The point defect Sn_B in Al7BN8 (space group Cm, No. 8) (ordered alloy, chemical potentials referenced to the elemental phases) was studied in HSE06 hybrid DFT (remark: not checked against measurements), where its defect formation enthalpy with the Fermi energy at midgap equals 1.25 eV, its preferred defect charge q with the electron chemical potential at mid-gap equals 1 e, its E_f(q = +1, EF = E_VBM) equals -1.28 eV and its E_f(q = -1, EF = E_VBM) equals 6.25 eV.

Within scalar-relativistic PBE0, the Sr–Lu pair (neutral atoms, isolated) (lowest electronic state found, relative to the separated-atom limit) (remark: not checked against measurements) is found to have an interatomic potential energy U(r) at r = 0.35 Å of 9160.3 eV, an interatomic potential energy U(r) at r = 0.4 Å of 6260.9 eV, an interatomic potential energy U(r) at r = 0.45 Å of 4414.6 eV, an interatomic potential energy U(r) at r = 0.5 Å of 3164.5 eV, an interatomic potential energy U(r) at r = 0.6 Å of 1653.0 eV and an interatomic potential energy U(r) at r = 0.7 Å of 929.3 eV.

Within transition-state theory on rev-vdW-DF2//r²SCAN+rVV10, the reaction SiCl3* + H* → SiCl2* + HCl(g) (elimination from an adsorbed fragment; the group's Cl leaves with the other site's H, and its Si atom bonds to that site) at two bonded surface atoms (Ge-SiCl3 and Ge-H) on otherwise H-covered Si(110) (1.25 nm² cell) (remark: not checked against measurements; the saddle may be that of another motion) is found to have a log₁₀(k/s⁻¹) for barrier crossing at 400 °C of -2.9, a log₁₀(k/s⁻¹) for barrier crossing at 600 °C of 1.1, a log₁₀(k/s⁻¹) for barrier crossing at 800 °C of 3.6 and a log₁₀(k/s⁻¹) for barrier crossing at 1000 °C of 5.3.

Within transition-state theory on HSE06-D3(BJ)//r²SCAN+rVV10 (no better than guessing on published processes), the initial uptake of tetraisopropoxohafnium with no inhibitor on Cu2O(100) with 5.6 bridging OH per nm² (a model of copper's native oxide) versus amorphous SiO2 with 4.1 OH per nm² (precursor at 10 Pa) (remark: r2SCAN+rVV10 missed its lab check on sticking probabilities; first steps on ideal surfaces, not a film's selectivity; one patch of a glass that a learned potential made; the slab has a lower form; this approach missed its lab check on selectivity) is found to have a log₁₀ of the uptake selectivity ratio, oxidized Cu over SiO2, at 150 °C of 0.0, a log₁₀ of the uptake selectivity ratio, oxidized Cu over SiO2, at 250 °C of 0.0 and a log₁₀ of the uptake selectivity ratio, oxidized Cu over SiO2, at 350 °C of 0.0.

Within r2SCAN meta-GGA, fcc Rh Σ7 (321)[-111] symmetrical tilt boundary containing Ti (solute on the Rh site 1.9 Å away from the interface plane, boundary area of 0.81 nm² per solute atom) (remark: this method missed its lab check) is found to have a ΔE_seg (bulk Rh substitutional reference, negative = exothermic segregation) of -0.02 eV.

A surface Hf atom (bonded to 6 O, and to O of the adsorbate; 1.6 Å below the adsorbate-free surface's top heavy atom; one of 2 alike) beside intact adsorbed RuO4 on hydroxylated m-HfO2(-111) with terminal and bridging OH coverages of 2.3 and 2.3 nm⁻² (surface concentration Γ = 0.76 nm⁻²) was studied in r²SCAN ΔSCF on r²SCAN+rVV10 geometries (remark: its lab check passed, but had no case like this; less sure for a transition metal in a compound), where its XPS chemical shift of Hf 4f7/2 from the substrate component equals -0.03 eV, its Hf 4f7/2 CLS in the initial-state approximation, relative to the substrate peak equals -0.13 eV and its final-state contribution to the Hf 4f7/2 core-level shift relative to the substrate peak equals 0.10 eV.

Within r2SCAN meta-GGA, an O atom (bonded to 2 In, 1 Ga and 1 Zn; 2.96 Å from the defect) at an O vacancy holding one H (charge -1; as H on metal; the missing O was bonded to 2 In and 1 Zn; nearest metals Ga at 1.1 Å, Zn at 1.8 Å, Zn at 2.0 Å, In at 3.3 Å and Zn at 3.4 Å) in amorphous mixed oxide of indium, gallium and zinc in the atomic proportions 3:1:1 (remark: not checked against measurements; a learned potential made the glass; it may ionize in a larger cell; metals trap two of the electrons, and in HSE06 such forms are almost never as stable as charge +1; without the cell's charged background, about 0.2 eV higher per unit of positive charge; with the core hole its sign may differ) is found to have an initial-state oxygen 1s core-electron binding energy minus its mean value in the film without defects of 0.21 eV and an initial-state O 1s core-level binding energy shift relative to the same atom in the defect-free structure of -0.09 eV.

Within LAK + Boltzmann transport with a constant relaxation time, YCoAl2 (space group Cmcm, No. 63) (r²SCAN geometry, a < c < b setting) (remark: the same calculation in r2SCAN missed its lab check on Hall coefficients for a constant mean free path) is found to have an ordinary Hall coefficient R0 at 295 K in a weak field parallel to a (negative for electron-like carriers) of -1.33 ×10⁻¹⁰ m³/C, a 295 K ordinary Hall coeff. (low field, B along b, − for electrons, + for holes) of 2.68 ×10⁻¹⁰ m³/C, an ordinary Hall coefficient R0 in the low-field limit (T = 295 K, H ∥ c, negative for electrons) of -1.47 ×10⁻¹⁰ m³/C and an ordinary Hall coefficient R0 in the weak-field limit at 295 K, averaged over directions (negative for electron-like carriers) of -0.039 ×10⁻¹⁰ m³/C.

Within B2GP-PLYP-D3(BJ)//ωB97X-D3(BJ), gaseous V(SiH3)3 (name: tris(silyl)vanadium) (remark: not checked against measurements) is found to have a vertical electron detachment energy of the anion of 3.31 eV.

dissociative electron ionization of gaseous Al(allyl) to the allyl cation, a neutral aluminum atom and 2 electrons was studied in CCSD(T)//ωB97X-D3(BJ) (remark: not checked against measurements), where its thermodynamic threshold energy at 0 K equals 10.75 eV.

Within B2GP-PLYP-D3(BJ)//ωB97X-D3(BJ), the gas-phase ion-pair formation e⁻ + CH2CHO → HCO⁺ + CH2⁻ + e⁻ (parent molecule: vinoxy radical) (remark: not checked against measurements) is found to have a thermodynamic threshold energy at 0 K of 11.76 eV.

an isolated pair of neutral N and Au atoms (lowest electronic state found, relative to the separate atoms) was studied in scalar-relativistic Hartree-Fock (remark: not checked against measurements), where its interatomic potential energy U(r) at r = 1.8 Å equals 0.874 eV.